DFT results

formula & space group & case & theory & average nearest-neighbor distance [Å] & slab thickness between the outermost nuclei [Å] & minimum distance between any two atoms [Å] \\
\hline
intermetallic SrAuBi & F$\bar{4}$3m & (110) slab, 10.0 Å film & DFT (PBEsol) & 2.949 & 7.716 & 2.893 \\